{"compound": "LiBiS2", "space_group": "C2/m, no. 12", "method": "r2SCAN+rVV10", "remark": "without LO-TO splitting", "highest Γ-point phonon frequency [cm-1]": 288}